{"formula": "ZnNbF₆", "sg": "P312", "case": "(0001) plane strained biaxially by +2.4%, remaining dimensions unchanged", "xc": "DFT (r2SCAN)", "density of states within about 0.2 eV of the Fermi level [states/eV per atom]": 1.694, "energy relative to the unstrained cell [meV/atom]": 4.982, "mean in-plane stress, positive in tension [GPa]": 2.144}
{"formula": "Cd₅Zn", "sg": "P6̄m2", "case": "at the lattice parameters of Mg₅Zn", "xc": "DFT (r2SCAN)", "density of states within about 0.2 eV of the Fermi level [states/eV per atom]": 0.353, "Drude plasma energy (mean over directions) [eV]": 8.151, "Drude plasma energy (in the basal plane) [eV]": 7.549, "Drude plasma energy (along c) [eV]": 9.238, "resistivity times mean free path, ρλ (mean over directions) [10⁻¹⁶ Ω m²]": 9.870, "resistivity times mean free path, ρλ (in the basal plane) [10⁻¹⁶ Ω m²]": 10.94}